Computed values

Within r²SCAN, LaFeGeSi in P21/m is found to have a n(La 5d) per atom summed over filled states of 2.3, a centroid of the occupied La 5d PDOS (E<sub>F</sub> = 0) of -2.69 eV, a n(La 4f) per atom summed over filled states of 0.2, a centroid of the occupied La 4f PDOS (E<sub>F</sub> = 0) of -1.77 eV, a n(Fe 3d) per atom summed over filled states of 6.9 and a centroid of the occupied Fe 3d PDOS (E<sub>F</sub> = 0) of -2.20 eV.